Computed values

formula & symmetry & method & result \\
\hline
CmIr3P & I4mm & r2SCAN meta-GGA & ratio of absorption cross-section to particle volume for a small sphere suspended in water at wavelengths of 400 to 700 nm 13 μm²/μm³; ratio of absorption cross-section to particle volume for a small sphere suspended in water at wavelengths of 700 to 1350 nm 3.9 μm²/μm³ \\
Ca$_3$EuZr$_4$O$_{12}$ & No. 6 & r2SCAN meta-GGA & μ$_{0M}$ 0.31 T \\
CuSbTe & No. 62 & r²SCAN+rVV10 & second-order elastic constant C$_{44}$ 29.9 GPa; second-order elastic constant C$_{55}$ 33.7 GPa; second-order elastic constant C$_{66}$ 13.9 GPa \\
AgScTe2O8 & Cmmm & r2SCAN meta-GGA & intensity reflection coefficient at 450 nm 14 %; intensity reflection coefficient at 550 nm 14 %; intensity reflection coefficient at 633 nm 16 %; intensity reflection coefficient at 650 nm 16 % \\
Ba$_3$InPu$_2$O$_9$ & No. 1 & r²SCAN+U & NN Pu–O separation 2.11 angstrom; NN In–O separation 2.14 angstrom; NN Ba–O separation 2.80 angstrom \\
NbPdGa & P63/mmc & r2SCAN meta-GGA & average volume per atom 15.7 A^3/atom \\
KBa$_2$NpO$_5$ & No. 71 & r²SCAN+U & NN Np–O separation 2.13 angstrom; NN Ba–O separation 2.59 angstrom; NN K–O separation 3.24 angstrom \\
Er2RhSi3 & P63/mmc & r2SCAN meta-GGA & intensity reflection coefficient at 450 nm 46 %; intensity reflection coefficient at 550 nm 50 %; intensity reflection coefficient at 633 nm 52 %; intensity reflection coefficient at 650 nm 52 % \\
Cs$_8$In$_2$O$_7$ & No. 14 & r²SCAN+rVV10 & electric field gradient V$_{zz}$ at In 9.01 ×10²¹ V/m²; η$_Q$(In) 0.35; magnitude of the In quadrupole coupling constant 168 MHz; highest-frequency In NQR line 27.8 MHz \\
Li$_2$MgSnBr$_6$ & No. 146 & HSE06 hybrid DFT & calculated minimum direct energy gap 4.00 eV; calculated E$_g$^SOC 3.87 eV; calculated smallest same-k valence-to-conduction gap with SOC 3.94 eV \\
RuRhAl$_2$ & No. 123 & r2SCAN meta-GGA & electric field gradient V$_{zz}$ at Al 0.09 ×10²¹ V/m²; η$_Q$(Al) 0.00; magnitude of the Al quadrupole coupling constant 0.336 MHz; highest-frequency Al NQR line 0.101 MHz \\
Y6Au2N & P21/c & r2SCAN meta-GGA & electric field gradient V$_{zz}$ at N 0.34 ×10²¹ V/m²; η$_Q$(N) 0.71; magnitude of the N quadrupole coupling constant 0.166 MHz; highest-frequency N NQR line 0.154 MHz \\